Calculated properties

At the transition-state theory on ωB97M-V//r2SCAN+rVV10 level, the reaction SiMe3(NMe2) → SiC4H12N* + CH3* (SiMe3(NMe2) = (dimethylamino)trimethylsilane) on bare a-Al2O3 (10 Pa gas pressure, 1.11 nm² cell) (remark: r2SCAN+rVV10 missed its lab check on sticking probabilities; one patch of a glass that a learned potential made; with estimated vibrations) shows a base-10 logarithm of the per-site net rate in s⁻¹ at 150 °C, assuming no competing reactions of 0.8, a base-10 logarithm of the per-site net rate in s⁻¹ at 250 °C, assuming no competing reactions of 2.9, a base-10 logarithm of the per-site net rate in s⁻¹ at 350 °C, assuming no competing reactions of 3.9 and a base-10 logarithm of the per-site net rate in s⁻¹ at 450 °C, assuming no competing reactions of 3.3.
According to transition-state theory on rev-vdW-DF2//r2SCAN+rVV10, the reaction [C2H5O]* + MoCl5 → Cl* + [C2H5O]MoCl4 at a full inhibitor layer of ethanol (bound by EtOH + OH* → C2H5O* + H2O; 3.4 per nm²), less one molecule per cell, on amorphous SiO2 with 4.1×10¹⁴ OH/cm² (10 Pa gas pressure, 1.45 nm² cell) (remark: not checked against measurements; one patch of a glass that a learned potential made; the slab has a lower form; with estimated vibrations) has a base-10 logarithm of the per-site net rate in s⁻¹ at 250 °C, assuming no competing reactions of -5.4, a base-10 logarithm of the per-site net rate in s⁻¹ at 400 °C, assuming no competing reactions of -4.3 and a base-10 logarithm of the per-site net rate in s⁻¹ at 550 °C, assuming no competing reactions of -3.6.
According to transition-state theory on r2SCAN+rVV10, the reaction [C2H2N3]H* + HfCl4 → [C2H2N3]HfCl3* + HCl at a full inhibitor layer of 1,2,4-triazole (bound by triazole → C2H3N3*; 3.8 per nm²) on bare ruthenium(0001) (10 Pa gas pressure, 1.57 nm² cell) (remark: not checked against measurements; from a constrained structure, not a true saddle; the true top may be higher; with estimated vibrations) has a base-10 logarithm of the per-site net rate in s⁻¹ at 150 °C, assuming no competing reactions of -7.2, a base-10 logarithm of the per-site net rate in s⁻¹ at 250 °C, assuming no competing reactions of -3.3 and a base-10 logarithm of the per-site net rate in s⁻¹ at 350 °C, assuming no competing reactions of -0.7.
According to transition-state theory on rev-vdW-DF2//r2SCAN+rVV10, the reaction [C4H11O3Si]* + Mo(CO)6 → [C4H11O3Si]Mo(CO)5* + CO at a full inhibitor layer of butyltrihydroxysilane (bound by Si(nBu)(OH)3 → SiC4H11O3* + ½ H2; 5.4 per nm²) on bare W(110) (1.48 nm² cell, gas at 10 Pa) (remark: not checked against measurements; from a constrained structure, not a true saddle; the final products' energy is unknown; with estimated vibrations) has a base-10 logarithm of the per-site net rate in s⁻¹ at 150 °C, assuming no competing reactions of -53.1, a base-10 logarithm of the per-site net rate in s⁻¹ at 250 °C, assuming no competing reactions of -43.5 and a base-10 logarithm of the per-site net rate in s⁻¹ at 350 °C, assuming no competing reactions of -36.9.
According to transition-state theory on rev-vdW-DF2//r2SCAN+rVV10, the reaction O-H* + Ru(EtCp)2 → O-Ru(EtCp)* + EtCpH (Ru(EtCp)2 = bis(ethylcyclopentadienyl)ruthenium) at a full inhibitor layer of aniline (bound by aniline + OH* → C6H6N* + H2O; 2.3 per nm²) on hydroxylated monoclinic ZrO2(-111), with 4.5 bridging OH per nm² (1.33 nm² cell, gas at 10 Pa) (remark: not checked against measurements; from a constrained structure, not a true saddle; with estimated vibrations) has a base-10 logarithm of the per-site net rate in s⁻¹ at 150 °C, assuming no competing reactions of -15.1, a base-10 logarithm of the per-site net rate in s⁻¹ at 250 °C, assuming no competing reactions of -12.6 and a base-10 logarithm of the per-site net rate in s⁻¹ at 350 °C, assuming no competing reactions of -10.8.
At the transition-state theory on optB88-vdW//r2SCAN+rVV10 level, the reaction EtI → C2H4I* + H* (by C-H scission; EtI = iodoethane) on bare copper(111) (10 Pa gas pressure, 0.88 nm² cell) (remark: r2SCAN+rVV10 missed its lab check on sticking probabilities; a lower path may exist; assumes that the H is carried off; with estimated vibrations) shows a base-10 logarithm of the per-site net rate in s⁻¹ at 150 °C, assuming no competing reactions of -8.9, a base-10 logarithm of the per-site net rate in s⁻¹ at 250 °C, assuming no competing reactions of -6.9, a base-10 logarithm of the per-site net rate in s⁻¹ at 350 °C, assuming no competing reactions of -5.5 and a base-10 logarithm of the per-site net rate in s⁻¹ at 450 °C, assuming no competing reactions of -4.4.
According to transition-state theory on rev-vdW-DF2//r2SCAN+rVV10, the reaction [C6H5N]H* + InMe3 → [C6H5N]InMe2* + CH4 (InMe3 = trimethylindium) at a full inhibitor layer of aniline (bound by aniline → C6H6N* + ½ H2; 2.6 per nm²) on bare molybdenum(110) (10 Pa gas pressure, 1.54 nm² cell) (remark: not checked against measurements; its electronic state is in doubt; with estimated vibrations) has a base-10 logarithm of the per-site net rate in s⁻¹ at 150 °C, assuming no competing reactions of -10.3, a base-10 logarithm of the per-site net rate in s⁻¹ at 250 °C, assuming no competing reactions of -8.6 and a base-10 logarithm of the per-site net rate in s⁻¹ at 350 °C, assuming no competing reactions of -7.5.
According to transition-state theory on ωB97M-V//r2SCAN+rVV10, the reaction O-H* + HfCl4 → O-HfCl3* + HCl at a full inhibitor layer of iodoethane (bound by EtI → C2H5* + I*; 1.7 per nm²), less one molecule per cell, on amorphous HfO2 with 6.7×10¹⁴ OH/cm² (10 Pa gas pressure, 1.19 nm² cell) (remark: not checked against measurements; one patch of a glass that a learned potential made; with estimated vibrations) has a base-10 logarithm of the per-site net rate in s⁻¹ at 150 °C, assuming no competing reactions of -6.7, a base-10 logarithm of the per-site net rate in s⁻¹ at 250 °C, assuming no competing reactions of -2.9 and a base-10 logarithm of the per-site net rate in s⁻¹ at 350 °C, assuming no competing reactions of -0.3.
According to transition-state theory on r2SCAN+rVV10, the reaction NH2* + HexSH → C6H13S* + NH3 (HexSH = hexanethiol) on amorphous Si3N4 with 4.3 NH2 and 4.3 NH per nm² (1.16 nm² cell, gas at 10 Pa) (remark: this method missed its lab check on sticking probabilities; a higher saddle may lie on the way; its edge-sharing tetrahedra may be unusually reactive; one patch of a glass that a learned potential made; the slab has a lower form) has a base-10 logarithm of the per-site net rate in s⁻¹ at 150 °C, assuming no competing reactions of -5.3, a base-10 logarithm of the per-site net rate in s⁻¹ at 250 °C, assuming no competing reactions of -4.7, a base-10 logarithm of the per-site net rate in s⁻¹ at 350 °C, assuming no competing reactions of -4.3 and a base-10 logarithm of the per-site net rate in s⁻¹ at 450 °C, assuming no competing reactions of -4.0.
At the transition-state theory on rev-vdW-DF2//r2SCAN+rVV10 level, the reaction Ge-H* + GeH4 → Ge-GeH3* + H2 on H-terminated Si0.5Ge0.5(100)-(2×1) (one H per dimer atom) (10 Pa gas pressure, 1.22 nm² cell) (remark: this method missed its lab check on sticking probabilities; one random arrangement of the alloy) shows a base-10 logarithm of the per-site net rate in s⁻¹ at 150 °C, assuming no competing reactions of -17.2, a base-10 logarithm of the per-site net rate in s⁻¹ at 250 °C, assuming no competing reactions of -13.4, a base-10 logarithm of the per-site net rate in s⁻¹ at 350 °C, assuming no competing reactions of -10.9 and a base-10 logarithm of the per-site net rate in s⁻¹ at 450 °C, assuming no competing reactions of -9.0.
At the transition-state theory on r2SCAN+rVV10 level, the reaction Ru(EtCp)2 → C14H17Ru* + H* (by C-H scission; Ru(EtCp)2 = bis(ethylcyclopentadienyl)ruthenium) at a full inhibitor layer of (dimethylamino)trimethylsilane (bound by SiMe3(NMe2) → SiC5H14N* + ½ H2; 2.0 per nm²) on bare cobalt(0001) (10 Pa gas pressure, 1.47 nm² cell) (remark: not checked against measurements; assumes that the H is carried off; the inhibitors move aside, over an unknown barrier; with estimated vibrations) shows a base-10 logarithm of the per-site net rate in s⁻¹ at 150 °C, assuming no competing reactions of -4.3, a base-10 logarithm of the per-site net rate in s⁻¹ at 250 °C, assuming no competing reactions of -3.7 and a base-10 logarithm of the per-site net rate in s⁻¹ at 350 °C, assuming no competing reactions of -3.3.
According to transition-state theory on r2SCAN+rVV10, the reaction [C4H9S]* + HfCl4 → Cl* + [C4H9S]HfCl3 at a full inhibitor layer of butanethiol (bound by BuSH + OH* → C4H9S* + H2O; 4.1 per nm²), less one molecule per cell, on model native oxide of Mo: a-MoO3, 4.1 OH nm⁻² (10 Pa gas pressure, 1.46 nm² cell) (remark: not checked against measurements; no saddle was found; one patch of a glass that a learned potential made; the products lie above the transition state; with estimated vibrations) has a base-10 logarithm of the per-site net rate in s⁻¹ at 150 °C, assuming no competing reactions of -4.2, a base-10 logarithm of the per-site net rate in s⁻¹ at 250 °C, assuming no competing reactions of -0.4 and a base-10 logarithm of the per-site net rate in s⁻¹ at 350 °C, assuming no competing reactions of 0.8.